Simulation summary

Crystal & Method & Al-I bond length in the transition state (breaking bond) [Å] & ν‡ (magnitude of the imaginary frequency, fixed slab) [1/cm] & net adsorbate charge at the transition state from Bader analysis [e] & ZPE correction to the forward barrier [eV] \\
\hline
Al(N(CH$_{3}$)$_{2}$)I* ⟶ Al(N(CH$_{3}$)$_{2}$)* + I* over the Al termination of D023-type ZrAl$_{3}$(110) & rev-vdW-DF2 & 3.52 & 43 & -1.10 & -0.02 \\